First-principles data

Task: estimate the DFT (r2SCAN) result for tetragonal yttrium rhodium silicide YRh2Si2 [I4/mmm].
Answer: B0 165 GPa

Q: What does r2SCAN+rVV10 give for alpha-Ta2C [P-3m1]?
A: The B0 is 278 GPa.